Q: What does SevenNet-0 (machine-learned potential) give for I substituting for S (site 2 of 2) in Hf2SSeTe2 [Cm] (1 in 4) (remark: doubtful: it includes the strain energy of another functional's geometry)?
A: The substitution energy is 0.7 eV.